Computed values

polar orthorhombic (Pca21) HfO2 with Ti on 12.5% of the cation sites, (111) film at 0% biaxial strain, one quasi-random Hf28Ti4O64 cell, uniform polarization reversal through the tetragonal structure by HSE06 on r²SCAN+rVV10 geometries (remark: the tetragonal structure is distorted) => calculated band gap (at the transition state) 4.73 eV
Si,Sn co-doped antipolar orthorhombic Pbca ZrO2 with 3.12% Si and 3.12% Sn on the cation sites, stress-free, one quasi-random Zr30SiSnO64 cell by r2SCAN meta-GGA (remark: not checked against measurements) => calculated band gap (counting any defect levels) 3.99 eV
bilayer of GaSe-type GaInSe2 (Se-Ga-In-Se from the bottom) on GaSe-type GaInSe2 (Se-In-Ga-Se from the bottom) in AbbA CbbC stacking, sites lettered from the bottom, anions in capitals by HSE06 on r²SCAN+rVV10 geometries (remark: not checked against measurements) => calculated band gap 1.86 eV
Ruddlesden–Popper (RP) compound Ca4Hf3O10, (001) film at +2% biaxial strain, space group P21/c by HSE06 on r²SCAN+rVV10 geometries (remark: not checked against measurements; the Ruddlesden-Popper cell can't hold tilts that may lower it) => calculated band gap 6.00 eV
polar orthorhombic Hf0.75Zr0.25O2 (space group 29) with cation-site Sr at 6.25% and compensating O vacancies on 3.12% of the O sublattice, stress-free, one quasi-random Hf23Zr7Sr2O62 cell, uniform polarization reversal through the tetragonal structure by HSE06 on r²SCAN+rVV10 geometries (remark: the tetragonal structure is distorted) => calculated band gap (at the transition state) 5.19 eV
layered hexagonal (held flat) AlN with Mg on 16.7% of the cation sites and Hf on 16.7% of the cation sites, clamped to the wurtzite phase's (0001) plane at +2% biaxial strain, one quasi-random Al32Mg8Hf8N48 cell by r2SCAN meta-GGA (remark: the same calculation in HSE06 missed its lab check) => calculated band gap (counting any defect levels) 1.30 eV
antipolar orthorhombic (Pbca) HfO2 with Sc on 12.5% of the cation sites and compensating vacancies on 3.12% of the O sites, clamped to the polar phase's (111) plane at 0% biaxial strain, in its own lowest orientation, one quasi-random Hf28Sc4O62 cell by r2SCAN meta-GGA (remark: not checked against measurements) => calculated band gap (counting any defect levels) 4.29 eV
an antiparallel bilayer of CdI2-type ZnI2 in AbC AcB stacking, sites lettered from the bottom, anions in capitals by HSE06 on r²SCAN+rVV10 geometries (remark: not checked against measurements) => calculated band gap 2.87 eV
B1-phase ZnO with Ca occupying 16.7% of cation sites, stress-free, one quasi-random Zn40Ca8O48 cell by r²SCAN+rVV10 (remark: the same calculation in HSE06 missed its lab check) => calculated band gap (counting any defect levels) 2.04 eV
(La, Al) co-substituted perovskite BaTiO3 (3 La on Ba sites and 3 Al on Ti sites per 8 formula units), one quasi-random cell, stress-free, space group Cm by DFT-LDA (remark: not checked against measurements) => calculated band gap 1.73 eV
tungsten-doped, titanium-deficient rutile TiO2 (2 W_Ti and 1 Ti vacancy per 16-formula-unit supercell), lowest arrangement found, stress-free, space group Fmmm by DD-PBE0 on r²SCAN+rVV10 geometries (remark: not checked against measurements) => calculated band gap 3.16 eV
layered hexagonal (held flat) GaN with Mg on 8.33% of the cation sites and Ti on 8.33% of the cation sites, clamped to the wurtzite phase's (0001) plane at -2% biaxial strain, one quasi-random Ga40Mg4Ti4N48 cell by DFT (PBEsol) (remark: the same calculation in HSE06 missed its lab check) => calculated band gap (counting any defect levels) 1.92 eV